Computed values

At the B2GP-PLYP-D3(BJ)//ωB97X-D3(BJ) level, the gas-phase dissociative electron attachment e⁻ + InF(OH) → InF + OH⁻ (remark: not checked against measurements) shows a thermochemical reaction threshold ΔE(0 K) of -0.31 eV.
According to B2GP-PLYP-D3(BJ)//ωB97X-D3(BJ), the CFBr⁺ + CF2⁻ channel in the electron-impact ion-pair dissociation of gas-phase C2F3Br (parent molecule: bromotrifluoroethylene) (remark: not checked against measurements) has a thermochemical reaction threshold ΔE(0 K) of 13.13 eV.
At the PBE0-D3(BJ)//ωB97X-D3(BJ) level, the gas-phase ion-pair formation e⁻ + Zn(dmae)2 → Zn(dmae)⁻ (rearranged) + dmae⁺ (rearranged) + e⁻ (dmae: 2-dimethylaminoethoxo) (remark: not checked against measurements) shows a thermochemical reaction threshold ΔE(0 K) of 7.84 eV.
At the B2GP-PLYP-D3(BJ)//ωB97X-D3(BJ) level, the gas-phase dissociative ionization e⁻ + Mo(C4H6)(CO) → Mo(CO) + 1,3-C4H6⁺ + 2 e⁻ (ligand: butadiene) (remark: not checked against measurements) shows a thermochemical reaction threshold ΔE(0 K) of 12.17 eV.
At the r2SCAN-D4//ωB97X-D3(BJ) level, the gas-phase dissociative electron attachment e⁻ + SiH(NSi2H6) → SiH + NSi2H6⁻ (remark: not checked against measurements) shows a thermochemical reaction threshold ΔE(0 K) of 1.53 eV.
At the B2GP-PLYP-D3(BJ)//ωB97X-D3(BJ) level, the gas-phase dissociative electron attachment e⁻ + SnCl(NMe2)2 → Sn(NMe2)2⁻ + Cl (remark: not checked against measurements) shows a thermochemical reaction threshold ΔE(0 K) of 1.81 eV.
At the PBE0-D3(BJ)//ωB97X-D3(BJ) level, the gas-phase dissociative electron attachment e⁻ + GaCl2(NEt2) → GaCl2 + NEt2⁻ (remark: not checked against measurements) shows a thermochemical reaction threshold ΔE(0 K) of 2.40 eV.
According to r2SCAN-D4//ωB97X-D3(BJ), the gas-phase dissociative electron attachment e⁻ + GaBr3(NCMe) → GaBr2(NCMe)⁻ (as loosely held pieces) + Br (NCMe: acetonitrile) (remark: not checked against measurements) has a thermochemical reaction threshold ΔE(0 K) of 0.81 eV.